DFT results

When C on Si's site near the interface of nitrided SiO2 on the polar faces of 4H-SiC (6.4 Å into the 4H-SiC from interface 2, the C face, (000-1), of 4H-SiC against nitrided SiO2, at a site bonded to 4 C, Fermi level at the VBM of 4H-SiC, against graphite and Si) is calculated with r²SCAN (remark: one site in one model; not checked against measurements), the defect formation energy in charge state 0 is 3.89 eV.
When atomic O adsorbed on Ir(100) is calculated with optB88-vdW//rev-vdW-DF2 (remark: the same calculation in rev-vdW-DF2 missed its lab check), the formation energy ΔE_f with respect to gaseous H₂O and H₂ is 0.24 eV.
We ran optB88-vdW//rev-vdW-DF2 on AlI2 adsorbed on Al-terminated NiAl(100) (remark: the same calculation in rev-vdW-DF2 missed its lab check; an adsorbate has partly split; some starts fell apart, so it may be short-lived) and found that its formation energy referenced to solid Al and gas-phase HI and H₂ is -4.15 eV.
We ran RPBE//rev-vdW-DF2 on NH2NH adsorbed on Mo(110) precovered with 1.1 PhMe per nm² (1.75 nm² cell) (remark: the same calculation in rev-vdW-DF2 missed its lab check on clean surfaces) and found that its formation energy ΔE_f with respect to gaseous NH₃ and H₂ is 0.66 eV.